First-principles data

| compound | symmetry | case | method | remark | result |
|---|---|---|---|---|---|
| β-Ga2O3 | - | pair made of lithium substituting for gallium and an oxygen vacancy defect (Li(Ga)–Vac(O)), charge -1, spin 1/2, on the O site with 3 Ga at a mean 1.91 Å and the Ga site with 6 O at a mean 2.00 Å, about C1 symmetry, nucleus: O with 4 Ga at 1.90 to 2.06 Å, 1.9 Å from the atom with the most spin | DFT-HSE06 | this charge is never the stable one | ¹⁷O A_iso -40.1 MHz; electron–nuclear dipolar coupling constant T for ¹⁷O (A∥ = A_iso + 2T) -8.09 MHz; ¹⁷O C_Q -2.17 MHz; asymmetry parameter η 0.02; net spin within the atom's Voronoi cell 0.049 electrons; site-projected net spin of s character (PAW sphere) 0.005 electrons |
| ZrHfO4 | Pc | silver substituting for hafnium (Ag(Hf)), polar orthorhombic phase, Hf and Zr in alternate (001) planes, charge -2, spin 1/2, about C1 symmetry, nucleus: O with 2 Zr at 2.12 to 2.19 Å, 1 Hf at 2.19 Å and 1 Ag at 2.21 Å, 2.21 Å from the atom with the most spin | PBEsol on HSE06 geometries | - | ¹⁷O A_iso -37.5 MHz; electron–nuclear dipolar coupling constant T for ¹⁷O (A∥ = A_iso + 2T) -15.5 MHz; net spin within the atom's Voronoi cell 0.098 electrons |